Simulation summary

When hexagonal Cu2 La1 Rh3 (No. 191) is calculated with r²SCAN, the occupation n_5d per La atom is 2.1, the centroid of the occupied La 5d PDOS (E_F = 0) is -2.72 eV, the occupation n_4f per La atom is 0.2, the centroid of the occupied La 4f PDOS (E_F = 0) is -1.74 eV, the occupation n_4d per Rh atom is 8.3 and the centroid of the occupied Rh 4d PDOS (E_F = 0) is -2.39 eV.
When tetragonal Al1 Co4 (No. 87) is calculated with r²SCAN, the unscreened Drude plasma frequency ħω_p is 6.33 eV, the minimum unscreened plasma energy over polarizations is 6.14 eV, the lowest bulk plasmon energy is 18.90 eV, the −ε′/ε″ (633 nm) is 0.46, the solar absorptance α_s (opaque) is 34 % and the luminous transmittance T_lum for a 10 nm thin film is 26 %.
When Ca11Si9As16 (P1) is calculated with r²SCAN, the NN Si–As separation is 2.31 Å, the Si–Si nearest-neighbor distance is 2.32 Å and the NN Ca–As separation is 2.92 Å.
When the 119Sn Mössbauer parameters of monoclinic Ba3 Cu2 Sn4 (No. 12) is calculated with r²SCAN, the average isomer shift relative to CaSnO3 or SnO2 is 1.97 mm/s.
We ran r²SCAN on Mg2Ni12P7 (P-3) and found that its Fermi-level DOS projected onto Ni 3d orbitals (per eV per Ni atom) is 0.75 and its Fermi-level DOS projected onto P 3p orbitals (per eV per P atom) is 0.52.
We ran r²SCAN+rVV10 on triclinic C18H8Cl2F3N5O2 (No. 2) and found that its occupation n_2p per N atom is 3.0, its normalized first moment of the occupied N 2p projected density of states about the VBM is -4.50 eV, its occupation n_3p per Cl atom is 5.0, its normalized first moment of the occupied Cl 3p projected density of states about the VBM is -3.11 eV, its occupation n_2p per F atom is 5.2 and its normalized first moment of the occupied F 2p projected density of states about the VBM is -5.97 eV.
We ran r²SCAN on orthorhombic Mo1 Nb1 Ta1 (No. 42) and found that its L* (CIELAB colour) is 81, its CIELAB a* (+ red, − green) is 1, its color parameter b* is 0.00 and its colour coordinate C* (CIELAB) is 1.
When tetragonal Ge3 La1 Rh1 (No. 107) is calculated with r²SCAN, the V_zz(La) is 0.82 ×10²¹ V/m², the asymmetry parameter of the electric field gradient at La is 0.00, the La NQCC (absolute value) is 4.09 MHz, the highest-frequency La NQR line is 0.877 MHz, the V_zz(Rh) is -3.66 ×10²¹ V/m² and the asymmetry parameter of the electric field gradient at Rh is 0.00.
We ran r²SCAN+rVV10 on Ba4Rh2AuZn (P-6m2) and found that its modulus of rigidity (G) is 5.0 GPa, its modulus of elasticity is 13.9 GPa, its Poisson's ratio is 0.40, its D_calc is 5.67 g/cm^3, its bulk modulus under hydrostatic loading is 19.3 GPa and its Ranganathan–Ostoja-Starzewski anisotropy index is 11.
When tetragonal NaSr2CmTi4O12 (No. 111) is calculated with HSE, the calculated direct gap E_g^dir is 3.40 eV and the calculated E_g (with SOC) is 3.19 eV.
We ran r²SCAN on monoclinic Al3 C3 W4 Zr2 (No. 15) and found that its Fermi-level DOS projected onto Zr 4d orbitals (per eV per Zr atom) is 0.56, its Fermi-level DOS projected onto W 5d orbitals (per eV per W atom) is 0.75, its Fermi-level DOS projected onto Al 3p orbitals (per eV per Al atom) is 0.12 and its Fermi-level DOS projected onto C 2p orbitals (per eV per C atom) is 0.12.
When triclinic Ag1 O3 Se1 (No. 2) is calculated with r²SCAN+rVV10, the density of states effective mass of holes is 6.6 m₀, the effective density of states for holes at T = 300 K is 4.2e+20 cm^-3 and the separation of the two highest valence bands in the VBM spin channel is 0.37 eV.
We ran r²SCAN+rVV10 on monoclinic Br1 Cl1 I2 Rb4 (No. 10) and found that its NN Rb–Cl separation is 3.36 Å, its NN Rb–Br separation is 3.42 Å and its NN Rb–I separation is 3.59 Å.
When Ba2VO3(PO4) (Cm) is calculated with r²SCAN, the conduction-band effective mass is 6.70 m₀.
We ran r²SCAN on tetragonal C1 Ir1 Mg1 Ni2 (No. 123) and found that its formation enthalpy is -0.13 eV/atom.
We ran r²SCAN on monoclinic Hf2 Ni1 Rh1 (No. 11) and found that its R(450 nm) is 48 %, its R(550 nm) is 54 %, its R(633 nm) is 57 % and its R(650 nm) is 58 %.
We ran r²SCAN on monoclinic C2 Nb5 (No. 15) and found that its real part of the dielectric function at 633 nm is 2.4 and its ε_2 at 633 nm is 23.
We ran r²SCAN on tetragonal Cs1 F8 I1 (No. 129) and found that its conduction-band effective mass is 1.40 m₀.
When trigonal Br8 Cu2 Mn1 Rb3 (No. 164) is calculated with r²SCAN+U+rVV10, the DOS(E_F) is 0.32 per eV per atom.
We ran r²SCAN+rVV10 on monoclinic C6H18O8P2Zn (No. 15) and found that its occupation n_3p per P atom is 1.3, its normalized first moment of the occupied P 3p projected density of states about the VBM is -4.94 eV, its occupation n_2p per O atom is 5.1 and its normalized first moment of the occupied O 2p projected density of states about the VBM is -2.89 eV.
When hexagonal Al3 Fe1 Nb2 (No. 194) is calculated with r²SCAN, the absorption cross section per particle volume (C_abs/V) for a small sphere immersed in water, 400 to 700 nm is 12 μm²/μm³ and the absorption cross section per particle volume (C_abs/V) for a small sphere immersed in water, 700 to 1350 nm is 4.5 μm²/μm³.
We ran HSE on triclinic C7H17NO7S (No. 2) and found that its calculated electronic band gap is 7.22 eV.
We ran r²SCAN on Ti2GaC MAX phase (No. 194) and found that its average QTAIM atomic volume of Ti is 9.7 Å3, its average QTAIM atomic volume of Ga is 22.1 Å3 and its average QTAIM atomic volume of C is 13.1 Å3.
When LaFeGa2 (Cmmm) is calculated with r²SCAN, the largest local spin moment inside an integration sphere is 2.75 μ_B.